Computed values

Crystal, Space group, Theory, Result
Ca6AgIn5, "P2/m, monoclinic", r²SCAN, spectral width of the hyperbolic regime 0.00 eV; avg. Im ε_inter for λ from 800 to 2500 nm 18
Tl3La2PmS6, "C2/m, monoclinic", r²SCAN+rVV10, minimum promethium–sulfur bond distance d_min 2.83 Å; minimum lanthanum–sulfur bond distance d_min 2.89 Å; minimum thallium–sulfur bond distance d_min 3.23 Å
LiMgPdSn-type CrFeCoAl, -, r²SCAN, per-atom electron population of the occupied Al(3p) states 2.6; normalized first moment of the occupied Al 3p projected density of states about E_F -3.69 eV
Ti4SiB, "P4/mcc, tetragonal", r²SCAN, closest B–B contact distance 2.41 Å; closest Si–Si contact distance 2.41 Å; minimum titanium–boron bond distance d_min 2.42 Å